Compound, Case, Method, Remark, Initial-state chemical shift of the O 1s binding energy from its mean in the defect-free film [eV], Defect-induced initial-state shift in the O 1s binding energy of the same atom [eV]
amorphous InGaZnO4 of low density (5.53 g/cm³), "O atom (bonded to 1 In, 1 Ga and 1 Zn; to 1 In, 2 Ga and 1 Zn without the defect; 3.57 Å from the defect) at an O vacancy (charge +2; the missing O was bonded to 2 In and 1 Ga; nearest metals In at 2.1 Å, In at 2.5 Å, Ga at 2.6 Å, Ga at 3.2 Å and Zn at 3.6 Å)", DFT-r2SCAN, "not checked against measurements; a learned potential made the glass; includes a lasting rearrangement of the glass; without the cell's charged background, about 0.2 eV higher per unit of positive charge; with the core hole its sign may differ", 0.27, -0.35